DFT results

tetragonal scandium cobalt silicide ScCo$_2$Si$_2$ [I4/mmm, tetragonal] was studied in DFT (r2SCAN), where its percent change of axes for 1 percent of volume (a) equals 0.33 and its percent change of axes for 1 percent of volume (c) equals 0.34.
Within DFT (r2SCAN), orthorhombic palladium chromium oxide PdCrO$_4$ [Cmmm, orthorhombic] (at a temperature of 600 K) is found to have a lattice thermal conductivity of 17 W/(m K), an isotopically pure lattice thermal conductivity of 17 W/(m K), a lattice thermal conductivity in 100 nm grains of 13 W/(m K), a lattice thermal diffusivity of 4.4 mm²/s, an isochoric heat capacity of 3.78 MJ/(m³ K) and a heat capacity weighted anharmonic linewidth percent of frequency of 2.0.
Within DFT (r2SCAN), rhombohedral BaGe$_7$P$_{12}$ [R$\bar{3}$, rhombohedral] (at a temperature of 300 K) is found to have a median free path (heat carriers) of 36 nm, a median speed (heat carriers) of 2.1 km/s and a median lifetime (heat carriers) of 16 ps.
Within HSE06+SOC, trigonal cesium platinum carbide Cs$_2$PtC$_2$ [P$\bar{3}$m1, trigonal] is found to have a undoped carriers of each sign (900 K) of 1.5e+16 per cm³.
Within HSE06+SOC, positive charge carriers (holes) in tetragonal ordered CuIn$_{0.5}$Al$_{0.5}$Te$_2$ [I$\bar{4}$, tetragonal] is found to have a highest power factor over relaxation time (with a coefficient of at least 100 microvolt per K, 600 K) of 18 ×10¹⁰ W/(m K² s).
NaMnBi [P4/nmm] was studied in r²SCAN+rVV10 and HSE06, where its highest polar longitudinal frequency equals 198 cm-1.
Within DFT (r2SCAN), tetragonal ordered PbZr$_{0.5}$Ti$_{0.5}$O$_3$ [P4mm, tetragonal] (remark: signs depend on the cell's orientation) is found to have an ions' part of the Pockels coefficient (r51) of 26.5 pm/V, an ions' part of the Pockels coefficient (r13) of 5.76 pm/V and an ions' part of the Pockels coefficient (r33) of 3.97 pm/V.
Within DFT (r2SCAN), hexagonal hafnium rhodium antimonide Hf$_6$RhSb$_2$ [P$\bar{6}$2m, hexagonal] is found to have a resistivity rise at 300 K of 0.35 % per K, a resistivity at 77 K of 8.7 μΩ cm, a resistivity of 8nm wire along best of three axes at 300 K of 22 μΩ cm, a current weighted mean free path at 300 K of 4.3 nm, a Drude lifetime at 300 K of 9.0 fs and an electronic thermal conductivity by Wiedemann Franz at 300 K of 17 W/(m K).
Within DFT (r2SCAN), Mg4P6ON12 [I-43m] is found to have a mean phonon frequency (Mg) of 307 cm-1, a mean phonon frequency (P) of 596 cm-1, a mean phonon frequency (O) of 375 cm-1 and a mean phonon frequency (N) of 679 cm-1.
Within DFT (r2SCAN), RuOF [P42/m] is found to have a highest phonon frequency of 767 cm-1, a highest longitudinal phonon frequency at gamma of 767 cm-1, a mean phonon frequency of 358 cm-1, a Debye temperature of the mean phonon frequency of 688 K, a widest phonon gap of 58 cm-1 and a zero point energy of 66.7 meV/atom.
Within DFT (r2SCAN), Au 4f core-level photoemission in monoclinic AuAsO$_4$ [C2/c, monoclinic] (reference: gold, in space group 225) is found to have a binding energy from the valence band top of 84.68 eV, a binding energy shift of 0.68 eV, an initial state part of the shift of -0.36 eV and a screening part of the shift of 1.04 eV.
Within DFT (r2SCAN), orthorhombic barium strontium tantalum oxide BaSrTa$_2$O$_7$ [Immm, orthorhombic] (at a temperature of 600 K) is found to have a median speed (heat carriers along the worst direction) of 2.0 km/s and a median lifetime (heat carriers along the worst direction) of 11 ps.
sulphotsumoite (Bi$_3$Te$_2$S) (at a temperature of 300 K) was studied in r²SCAN+rVV10, where its lattice thermal conductivity equals 1.0 W/(m K), its isotopically pure lattice thermal conductivity equals 1.0 W/(m K), its lattice thermal conductivity in 100 nm grains equals 0.87 W/(m K), its lattice thermal diffusivity equals 0.82 mm²/s, its isochoric heat capacity equals 1.25 MJ/(m³ K) and its heat capacity weighted anharmonic linewidth percent of frequency equals 3.5.
Within DFT (r2SCAN), dolomite CaMg(CO3)2 [R-3] is found to have a Frohlich coupling (hole) of 12 and a Frohlich coupling (electron) of 5.3.
orthorhombic yttrium cobalt boride YCoB$_2$ [Pnma, orthorhombic] (at a temperature of 600 K) was studied in DFT (r2SCAN), where its lattice thermal conductivity within one 100 nm grain (a) equals 7.2 W/(m K), its lattice thermal conductivity within one 100 nm grain (b) equals 8.4 W/(m K) and its lattice thermal conductivity within one 100 nm grain (c) equals 7.7 W/(m K).
Within HSE06+SOC, positive charge carriers (holes) in trigonal ordered Mg$_{0.5}$Zn$_{0.5}$Se$_{0.5}$S$_{0.5}$ [P3m1, trigonal] is found to have a highest power factor over relaxation time (with a coefficient of at least 100 microvolt per K, 300 K) of 5.2 ×10¹⁰ W/(m K² s).
Within r²SCAN+rVV10, triclinic MnIn$_2$Se$_3$S [P1, triclinic] (at a temperature of 600 K) is found to have a frequency below which heat is carried in 100 nm grains (50%) of 36 cm-1 and a frequency below which heat is carried in 100 nm grains (90%) of 66 cm-1.
Within r²SCAN+SOC, conduction electrons in trigonal barium hafnium titanium oxide Ba$_3$HfTi$_2$O$_9$ [P$\bar{3}$m1, trigonal] is found to have a highest power factor over relaxation time (300 K) of 27 ×10¹⁰ W/(m K² s), a highest power factor over relaxation time (600 K) of 65 ×10¹⁰ W/(m K² s) and a highest power factor over relaxation time (900 K) of 91 ×10¹⁰ W/(m K² s).
Within DFT (r2SCAN), rhombohedral LiSr$_3$Be$_3$(BO$_3$)$_3$F$_4$ [R3m, rhombohedral] is found to have a vibrational free energy (50 K) of 93 meV/atom, a vibrational free energy (100 K) of 91 meV/atom, a vibrational free energy (200 K) of 83 meV/atom, a vibrational free energy (298 K) of 69 meV/atom, a vibrational free energy (600 K) of -5 meV/atom and a vibrational free energy (1000 K) of -155 meV/atom.
tetragonal silver gallium tin selenide AgGaSnSe$_4$ [I$\bar{4}$, tetragonal] was studied in r²SCAN and r²SCAN+rVV10 (remark: signs depend on the cell's orientation), where its ions' part of the Pockels coefficient (r41) equals -2.28 pm/V, its ions' part of the Pockels coefficient (r63) equals -0.82 pm/V, its ions' part of the Pockels coefficient (r51) equals 0.56 pm/V and its ions' part of the Pockels coefficient (r13) equals 0.28 pm/V.
Within r²SCAN+rVV10, monoclinic Sr$_6$TeSe$_2$S$_3$ [C2/m, monoclinic] (at a temperature of 600 K) is found to have a lattice thermal conductivity (a) of 2.5 W/(m K), a lattice thermal conductivity (b) of 2.6 W/(m K) and a lattice thermal conductivity (c) of 2.3 W/(m K).
Within r²SCAN+SOC, conduction electrons in orthorhombic Ag$_2$GeO$_3$ [P2$_1$2$_1$2$_1$, orthorhombic] (remark: The undoped crystal's own electrons and holes change the coefficient by 10 μV/K or more up to 10¹⁸ per cm³ at 600 K and up to 10¹⁹ at 900 K, and the second set's often at heavier doping and lower temperature too. Those values hang on the gap, and on giving electrons and holes the same relaxation time. r2SCAN usually makes a gap too narrow. HSE06 gives these bands a gap of 1.29 eV) is found to have a Seebeck coefficient at 300 K (doping 1e+18 per cm³) of -420 μV/K, a Seebeck coefficient at 300 K (doping 1e+19 per cm³) of -226 μV/K and a Seebeck coefficient at 300 K (doping 1e+20 per cm³) of -69 μV/K.
Within r²SCAN+SOC, conduction electrons in tetragonal ordered Cs$_{0.25}$K$_{0.25}$Na$_{0.5}$Li$_3$SiO$_4$ [I4/m, tetragonal] is found to have a Seebeck coefficient at 900 K (doping 1e+18 per cm³) of -559 μV/K, a Seebeck coefficient at 900 K (doping 1e+19 per cm³) of -362 μV/K and a Seebeck coefficient at 900 K (doping 1e+20 per cm³) of -176 μV/K.
sinoite (Si$_2$ON$_2$) was studied in DFT (r2SCAN), where its largest longitudinal e equals 0.33 C/m², its largest longitudinal d equals 1.1 pC/N, its largest shear d equals 2.6 pC/N, its size of hydrostatic d equals 0.1 pC/N, its largest longitudinal g equals 22.9 mV m/N and its largest thickness coupling k2 equals 0.6 %.
Conduction electrons in cubic ordered Cd$_{0.25}$Zn$_{0.75}$Te [P$\bar{4}$3m, cubic] was studied in HSE06+SOC, where its highest power factor over relaxation time (with a coefficient of at least 100 microvolt per K, 600 K) equals 3.6 ×10¹⁰ W/(m K² s).
Within DFT (r2SCAN), cubic strontium tin oxide Sr$_6$SnO$_8$ [Fm$\bar{3}$m, cubic] is found to have an isochoric specific heat at 298 K of 0.419 J/(g K).
Within r²SCAN+SOC, Ag2CdSiTe2Se2 [C2] (remark: The undoped crystal's own electrons and holes change the coefficient by 10 μV/K or more up to 10¹⁹ per cm³ at 900 K, and the second set's often at heavier doping and lower temperature too. Those values hang on the gap, and on giving electrons and holes the same relaxation time. r2SCAN usually makes a gap too narrow. HSE06 gives these bands a gap of 1.18 eV) is found to have a undoped carriers of each sign (600 K) of 1.4e+16 per cm³ and a undoped carriers of each sign (900 K) of 3.5e+17 per cm³.
oP10-FeB$_4$ was studied in DFT (r2SCAN), where its mean linear thermal expansion (100 K) equals 1.2 ppm/K, its mean linear thermal expansion (200 K) equals 4.0 ppm/K, its mean linear thermal expansion (300 K) equals 6.1 ppm/K, its mean linear thermal expansion (400 K) equals 7.5 ppm/K, its mean linear thermal expansion (500 K) equals 8.3 ppm/K and its mean linear thermal expansion (700 K) equals 9.1 ppm/K.
hexagonal Ba$_5$Ru$_2$O$_9$Cl$_2$ [P6$_3$/mmc, hexagonal] (at a temperature of 300 K) was studied in DFT (r2SCAN), where its lattice thermal conductivity within one 100 nm grain (a) equals 1.2 W/(m K), its lattice thermal conductivity within one 100 nm grain (b) equals 1.2 W/(m K) and its lattice thermal conductivity within one 100 nm grain (c) equals 0.59 W/(m K).
tetragonal barium aluminum telluride BaAl$_2$Te$_4$ [P4/nbm, tetragonal] was studied in r²SCAN+rVV10, where its vibrational free energy (50 K) equals 26 meV/atom, its vibrational free energy (100 K) equals 19 meV/atom, its vibrational free energy (200 K) equals -7 meV/atom, its vibrational free energy (298 K) equals -45 meV/atom, its vibrational free energy (600 K) equals -202 meV/atom and its vibrational free energy (1000 K) equals -470 meV/atom.
Within DFT (r2SCAN), cubic copper gallium chromium selenide CuGaCr$_4$Se$_8$ [F$\bar{4}$3m, cubic] is found to have a mean phonon frequency of 179 cm-1, a Debye temperature of the mean phonon frequency of 343 K, a widest phonon gap of 10 cm-1, a zero point energy of 33.2 meV/atom and an isochoric specific heat at 298 K of 0.335 J/(g K).
monoclinic manganese tin oxide Mn$_5$SnO$_{12}$ [C2/m, monoclinic] was studied in r²SCAN+U+rVV10, where its rms displacement at 298 K (O, a) equals 0.070 Å, its rms displacement at 298 K (O, b) equals 0.070 Å and its rms displacement at 298 K (O, c) equals 0.091 Å.